Simulation summary

Q: What does r2SCAN+rVV10 give for KLi₂YP₂ in P3̄m1?
A: The density ρ is 2.68 g cm⁻³, the energy relative to competing phases is 12 meV atom⁻¹ and the atomisation energy per atom is 3.66 eV per atom.

Task: estimate the r²SCAN result for BaSr₆PbBe₄Ti₇O₂₆ in Cm.
Answer: V/N 11.6 Å³ per atom

Task: estimate the HSE06 result for Rb₂Hf₃O₆(O₂) in C2/m.
Answer: calculated direct band gap 3.18 eV and density ρ 6.05 g cm⁻³

Q: What does HSE06 give for CuTeSeI in P21/c?
A: The calculated Eg is 1.43 eV.

Task: estimate the r²SCAN result for Ag2HPO4 in Pmn21.
Answer: density ρ 5.20 g cm⁻³, energy relative to competing phases 56 meV atom⁻¹ and atomisation energy per atom 4.16 eV per atom

Q: What does DD-r2SCANH with spin-orbit coupling give for RaSiO₃ in P2₁2₁2₁?
A: The difference between the lowest direct and fundamental band gaps (E_dir − Eg) in DD-r2SCANH is 0.15 eV.

Q: What does r2SCAN+rVV10 give for rhombohedral K₂Sn₂O₃?
A: The magnetic moment is 0.00 μB/atom.

Task: estimate the r2SCAN+D4 result for ordered Ga₀.₅Al₀.₅SiSe in P3̄m1 (temperature: 300).
Answer: lattice thermal conductivity along the most conductive direction at 300 K (dispersion-corrected r2SCAN) 28.4 W m-1 K-1, lattice contribution to the thermal conductivity at 300 K (directional average, single isotope per element, r2SCAN + BTE) 21.06 W m-1 K-1, four-phonon (4ph) share of scattering among the phonons responsible for heat transport at 300 K from the Peierls–Boltzmann equation in r2SCAN 6.8 %, phonon MFP at 50% of cumulative κL at 300 K from the Boltzmann transport equation with r2SCAN 91.1 nm, r2SCAN-BTE κl ∥ a at 300 K 28.37 W m-1 K-1 and lattice contribution to the thermal conductivity along b at 300 K (Boltzmann transport, r2SCAN meta-GGA) 28.37 W m-1 K-1